Computed values

r2SCAN+SOC run on Nb3B2(101) in P4/mbm, film thickness 5.8 Å (remark: doubtful: it includes the strain energy of another functional's geometry) finished: surface energy per unit area = 3.46 J/m²
PBEsol run on Y2Pd4Sn(10-11) in R-3m, film thickness 11.6 Å finished: surface energy per unit area = 1.42 J/m²